First-principles data

formula	system	method	remark	theoretical electronic band gap (counting any defect levels) [eV]
cation-deficient wurtzite Al0.67Sc0.33N with 2.08% of cation sites vacant to compensate Si on 6.25% of cation sites	unstressed, disorder represented by a single Al28Sc16Si3N48 quasirandom cell	HSE06 on r2SCAN+rVV10 geometries	this method missed its lab check	3.70
monoclinic (P21/c) Hf0.5Zr0.5O2 with Er on 6.25% of the cation sites and compensating vacancies on 1.56% of the O sites	clamped to the polar phase's (111) plane at +2% biaxial strain, in its own lowest orientation, one quasi-random Hf15Zr15Er2O63 cell	DFT-r2SCAN	not checked against measurements; 4f levels left out	4.20